DFT results

Calculations on Mg3Cu2Zn in Cmmm with r²SCAN yield a crystal density of 4.643 g cm⁻³, an avg. NN distance r_NN of 2.713 angstrom, a unit-cell parameter a of 4.486 angstrom, a b lattice parameter of 13.46 angstrom, a cell length c of 3.144 angstrom and a ⟨d⟩ from the Cu site to its 14 NNs of 2.917 angstrom. Calculations on IrPd in P4/mmm, no. 123 with r²SCAN yield a crystal density of 17.14 g cm⁻³, an avg. NN distance r_NN of 2.725 angstrom, a unit-cell parameter a of 2.725 angstrom, a cell length c of 3.897 angstrom and a ⟨d⟩ from the Pd site to its 12 NNs of 2.735 angstrom. With r²SCAN, we obtain for Co2SiGe3 in Pn-3m a crystal density of 7.170 g cm⁻³, an avg. NN distance r_NN of 2.392 angstrom, a unit-cell parameter a of 5.524 angstrom, a mean Si–neighbor distance (4 nearest neighbors) of 2.392 angstrom and a mean Ge–neighbor distance (4 nearest neighbors) of 2.392 angstrom. With r²SCAN, we obtain for Hf3ZrPd8 in Immm a crystal density of 12.09 g cm⁻³, an avg. NN distance r_NN of 2.787 angstrom, a unit-cell parameter a of 4.833 angstrom, a b lattice parameter of 8.699 angstrom, a cell length c of 9.657 angstrom and a mean Hf–neighbor distance (10 nearest neighbors) of 2.823 angstrom. With r²SCAN, we obtain for TaNi6Sn in P4/mmm a crystal density of 11.02 g cm⁻³, an avg. NN distance r_NN of 2.555 angstrom, a unit-cell parameter a of 3.665 angstrom, a cell length c of 7.315 angstrom and a ⟨d⟩ from the Sn site to its 12 NNs of 2.621 angstrom. With r²SCAN, we obtain for CGe₁₁ in P3m1, no. 156 a crystal density of 5.337 g cm⁻³, an avg. NN distance r_NN of 2.336 angstrom, a unit-cell parameter a of 3.887 angstrom, a cell length c of 19.28 angstrom and an avg. 1NN shell distance (Ge site) of 2.405 angstrom. Calculations on AgHfSc₂ in P4/mmm, no. 123 with PBEsol yield a crystal density of 7.550 g cm⁻³, an avg. NN distance r_NN of 3.002 angstrom, a unit-cell parameter a of 3.178 angstrom, a cell length c of 8.193 angstrom and a ⟨d⟩ from the Ag site to its 12 NNs of 3.035 angstrom. With r²SCAN, we obtain for CuIn₃Lu in I4mm, no. 107 a crystal density of 8.719 g cm⁻³, an avg. NN distance r_NN of 2.681 angstrom, a unit-cell parameter a of 4.302 angstrom, a cell length c of 12.00 angstrom and a ⟨d⟩ from the Lu site to its 16 NNs of 3.490 angstrom. With r²SCAN, we obtain for Rb6OTe2 in P-3m1 a crystal density of 3.873 g cm⁻³, an avg. NN distance r_NN of 2.957 angstrom, a unit-cell parameter a of 7.880 angstrom, a cell length c of 6.251 angstrom and an avg. 1NN shell distance (Rb site) of 2.728 angstrom. With HSE06, we obtain for Br₄LiRu in I4̄, no. 82 a crystal density of 3.442 g cm⁻³, an avg. NN distance r_NN of 2.417 angstrom, a unit-cell parameter a of 5.867 angstrom, a cell length c of 11.99 angstrom and a ⟨d⟩ from the Ru site to its 4 NNs of 2.389 angstrom. With HSE06, we obtain for C₂Li₂MgO₆ in R3̄m, no. 166 a crystal density of 2.367 g cm⁻³, an avg. NN distance r_NN of 1.500 angstrom, a unit-cell parameter a of 4.888 angstrom, a cell length c of 16.09 angstrom and a ⟨d⟩ from the Li site to its 16 NNs of 2.707 angstrom. Calculations on SrMgO2 in P4/mmm with HSE06 yield a crystal density of 4.309 g cm⁻³, an avg. NN distance r_NN of 2.392 angstrom, a unit-cell parameter a of 3.405 angstrom, a cell length c of 4.784 angstrom and a ⟨d⟩ from the Mg site to its 6 NNs of 2.402 angstrom. Calculations on NbSe₄Te in C2/c, no. 15 with r²SCAN+D3(BJ) yield a crystal density of 5.908 g cm⁻³, an avg. NN distance r_NN of 2.619 angstrom, a unit-cell parameter a of 12.11 angstrom, a b lattice parameter of 7.764 angstrom, a cell length c of 6.415 angstrom and a conventional unit cell angle β of 91.43 deg. With HSE06, we obtain for BGaIn₂P₃Sb in Amm2, no. 38 a crystal density of 4.899 g cm⁻³, an avg. NN distance r_NN of 2.271 angstrom, a unit-cell parameter a of 3.959 angstrom, a b lattice parameter of 7.810 angstrom, a cell length c of 11.51 angstrom and a mean In–neighbor distance (4 nearest neighbors) of 2.579 angstrom. With r²SCAN, we obtain for SnHfO3 in R-3c a crystal density of 8.400 g cm⁻³, an avg. NN distance r_NN of 2.163 angstrom, a unit-cell parameter a of 5.788 angstrom, a cell length c of 14.11 angstrom and a shortest Sn nearest-neighbor distance of 2.461 angstrom. With r²SCAN+D3(BJ), we obtain for CdS₄Sb₂ in C2/m, no. 12 a crystal density of 4.691 g cm⁻³, an avg. NN distance r_NN of 2.539 angstrom, a unit-cell parameter a of 13.05 angstrom, a b lattice parameter of 3.867 angstrom, a cell length c of 14.96 angstrom and a conventional unit cell angle β of 114.7 deg. Calculations on Co₄LuYb in I4̄m2, no. 119 with PBEsol (remark: doubtful) yield a crystal density of 11.40 g cm⁻³, an avg. NN distance r_NN of 2.607 angstrom, a mean Yb–neighbor distance (16 nearest neighbors) of 2.926 angstrom and a mean Lu–neighbor distance (16 nearest neighbors) of 2.926 angstrom. With HSE06, we obtain for KO₂Sb in C2/c, no. 15 a crystal density of 4.105 g cm⁻³, an avg. NN distance r_NN of 2.146 angstrom, a unit-cell parameter a of 7.909 angstrom, a cell length c of 5.583 angstrom, a conventional unit cell angle β of 125.1 deg and a ⟨d⟩ from the K site to its 6 NNs of 2.900 angstrom. Calculations on Hf3TeSe in Cmcm with r²SCAN+D3(BJ) yield a crystal density of 10.52 g cm⁻³, an avg. NN distance r_NN of 2.779 angstrom, a unit-cell parameter a of 5.082 angstrom, a b lattice parameter of 18.09 angstrom, a cell length c of 5.094 angstrom and a mean Te–neighbor distance (5 nearest neighbors) of 2.928 angstrom. Calculations on AlGeTe₃ in C2/m, no. 12 with r²SCAN+rVV10 yield a crystal density of 5.360 g cm⁻³, an avg. NN distance r_NN of 2.592 angstrom, a unit-cell parameter a of 6.925 angstrom, a b lattice parameter of 12.00 angstrom, a cell length c of 7.543 angstrom and a conventional unit cell angle β of 107.6 deg. With r²SCAN, we obtain for C₄HfNb₃ in Cmmm, no. 65 a crystal density of 9.102 g cm⁻³, an avg. NN distance r_NN of 2.249 angstrom, a unit-cell parameter a of 6.394 angstrom, a b lattice parameter of 9.034 angstrom, a cell length c of 3.192 angstrom and a ⟨d⟩ from the Nb site to its 6 NNs of 2.253 angstrom. With r²SCAN, we obtain for CuNiScZn in F4̄3m, no. 216 a crystal density of 6.949 g cm⁻³, an avg. NN distance r_NN of 2.623 angstrom, a unit-cell parameter a of 6.058 angstrom and a ⟨d⟩ from the Sc site to its 14 NNs of 2.797 angstrom. Calculations on AlCZr in P4/nmm, no. 129 with r²SCAN yield a crystal density of 5.093 g cm⁻³, an avg. NN distance r_NN of 2.059 angstrom, a unit-cell parameter a of 3.386 angstrom, a cell length c of 7.404 angstrom and a ⟨d⟩ from the Zr site to its 5 NNs of 2.362 angstrom. Calculations on LiTiRhPb in F-43m (-0.5% uniaxial strain along [001]) with r²SCAN yield a crystal density of 9.448 g cm⁻³, an avg. NN distance r_NN of 2.751 angstrom, a shortest center-to-vertex distance in the Ti coordination polyhedron of 2.751 angstrom, a distance from Ti to its farthest first-shell neighbor of 2.751 angstrom and a mean transverse strain ε_trans of 0.196 %. Calculations on InLuZn in P6̄2m, no. 189 with PBEsol yield a crystal density of 9.585 g cm⁻³, an avg. NN distance r_NN of 2.787 angstrom, a unit-cell parameter a of 7.073 angstrom, a cell length c of 4.260 angstrom and a ⟨d⟩ from the In site to its 12 NNs of 3.072 angstrom. With HSE06, we obtain for ClFeLiO₆ in P312, no. 149 a crystal density of 3.724 g cm⁻³, an avg. NN distance r_NN of 1.732 angstrom, a unit-cell parameter a of 4.625 angstrom, a cell length c of 4.674 angstrom and a ⟨d⟩ from the Li site to its 6 NNs of 2.222 angstrom. With r²SCAN, we obtain for Ca₃Lu₂Ni₆Y in Cmmm, no. 65 a crystal density of 6.650 g cm⁻³, an avg. NN distance r_NN of 2.823 angstrom, a unit-cell parameter a of 4.739 angstrom, a b lattice parameter of 14.24 angstrom, a cell length c of 6.743 angstrom and a ⟨d⟩ from the Ni site to its 14 NNs of 3.106 angstrom. Calculations on BCu₂InS₄ in I4̄, no. 82 with r²SCAN yield a crystal density of 4.529 g cm⁻³, an avg. NN distance r_NN of 2.106 angstrom, a unit-cell parameter a of 5.220 angstrom, a cell length c of 10.25 angstrom, a mean In–neighbor distance (4 nearest neighbors) of 2.464 angstrom and a mean B–neighbor distance (4 nearest neighbors) of 1.951 angstrom. Calculations on Be3CdS4 in P-43m with r²SCAN yield a crystal density of 3.273 g cm⁻³, an avg. NN distance r_NN of 2.198 angstrom, a unit-cell parameter a of 5.140 angstrom, a mean Cd–neighbor distance (4 nearest neighbors) of 2.440 angstrom and a mean Be–neighbor distance (4 nearest neighbors) of 2.164 angstrom. With r²SCAN, we obtain for NNbS in Immm, no. 71 a crystal density of 5.314 g cm⁻³, an avg. NN distance r_NN of 2.066 angstrom, a unit-cell parameter a of 3.294 angstrom, a b lattice parameter of 4.836 angstrom, a cell length c of 10.90 angstrom and a ⟨d⟩ from the N site to its 6 NNs of 2.253 angstrom. Calculations on CaHfSb in P4/nmm with r²SCAN yield a crystal density of 7.199 g cm⁻³, an avg. NN distance r_NN of 3.083 angstrom, a unit-cell parameter a of 4.343 angstrom, a cell length c of 8.322 angstrom and a ⟨d⟩ from the Hf site to its 8 NNs of 3.060 angstrom. Calculations on BiLaO₂Se in I4mm, no. 107 with r²SCAN yield a crystal density of 7.789 g cm⁻³, an avg. NN distance r_NN of 2.497 angstrom, a unit-cell parameter a of 3.962 angstrom, a cell length c of 12.47 angstrom and a ⟨d⟩ from the Se site to its 22 NNs of 3.686 angstrom.